WMoAl10 [P312], -1% biaxial strain in the (0001) plane by DFT (PBE) => density of states within about 0.4 eV of the Fermi level 0.183 states/eV per atom, energy relative to the unstrained cell 2.860 meV/atom, mean in-plane stress, positive in tension -2.889 GPa
IrPt₃Si₄ [#8], -0.5% uniaxial strain parallel to [001] by vdW-DF2 => density of states within about 0.4 eV of the Fermi level 0.231 states/eV per atom
NbCrN₂ [#187], antiferromagnetic order between adjacent (101̄0) planes by DFT (PBEsol) => density of states within about 0.4 eV of the Fermi level 0.564 states/eV per atom, largest spin moment on one atom 0.828 μB, energy relative to the ferromagnetic start -8.25 meV per Cr atom
TaMn₃Na₂O₈ [#166] by DFT (r2SCAN) (remark: not the ground state) => density of states within about 0.4 eV of the Fermi level 0.368 states/eV per atom, spin polarisation near the Fermi level 99.98 %, largest spin moment on one atom 3.804 μB